Calculated properties

HSE predicts that ZrSnS$_2$Se$_2$ (space group C2/m, monoclinic) (remark: doubtful) has a calculated smallest direct gap of 0.680 eV. LDA gives B8 BaO (-1.6% biaxial strain parallel to (11$\bar{2}$0)) a calculated smallest direct gap of 2.390 eV. Experimentally, unstrained BaO (NaCl type, Fm-3m) has a smallest direct gap of 3.98 eV (single crystal, 2 K, direct gap at X point).